{"compound": "diamond cubic Si", "space_group": "Fd-3m", "system": "Pt on Si's site next to interstitial F, charge -1, C1 but nearly Cs symmetry, local vibrational mode: the only one found about its light atoms, mainly a stretch of Si-F", "method": "RPBE at r2SCAN's lattice", "remark": "further local modes may be missing", "ω_harm (64-site cell, 1 k-point) [cm^-1]": 706}
{"compound": "α-quartz silicon(IV) oxide", "space_group": "P3_221", "system": "C incorporated on the O sublattice adjacent to C incorporated on the Si sublattice (CO–CSi), charge +2, C1 symmetry, local vibrational mode: the 3rd highest of 4", "method": "r2SCAN", "remark": "its lab check passed, but had no case like this", "harmonic vibrational frequency [cm^-1]": 1455, "ω_harm (both defect ¹²C → ¹³C) [cm^-1]": 1425}